Formula; Symmetry; System; Functional; DOS within ~0.4 eV of E_F [states/eV per atom]
Nb2Cr3Al; R-3m; neutral Nb_Cr defect, supercell of 24 atoms; LDA; 0.669